Calculated properties

Formula; Space group; System; Functional; Density of states within about 0.4 eV of the Fermi level [states/eV per atom]
intermetallic BaPd2Al9; P6/mmm; -; vdW-DF3-opt1; 0.353
luzonite Cu3AsS4; -; arsenic-site magnesium (Mg_{As}), 1 out of 4; DFT-PBEsol; 0.459